crystal & case & functional & TS bond length of the new Si-N bond [Å] & TS bond length of the new Si-H bond [Å] & TS bond length of the scissile Si-H bond [Å] & TS bond length of the scissile Si-N bond [Å] \\
\hline
Si(100)-(2×1), with one H on each dimer atom & reaction Si-H* + SiMe3(NHSiMe3) → Si-NHSiMe3* + SiHMe3 (ligand's swap with surface hydrogen), 1.18 nm² cell & r2SCAN+rVV10 & 1.87 & 1.81 & 1.81 & 1.99 \\